DFT-r2SCAN gives an H atom (neighbours Ga at 1.60 Å (which has 3 O), Zn at 2.03 Å (4 O); nearest O at 2.49 and 2.70 Å) at an O vacancy holding one H (charge +1; as H on metal; the missing O was bonded to 2 In, 1 Ga and 1 Zn; nearest metals Zn at 2.1 Å, Ga at 2.2 Å, In at 2.6 Å, In at 2.7 Å and Ga at 3.3 Å) in underdense amorphous InGaZnO4 of density 4.75 g/cm³ (remark: such values missed their lab check, which had only other elements; a learned potential made the glass) a quadrupole coupling C_Q of ²H of 0.073 MHz and a field-gradient asymmetry η of 0.12.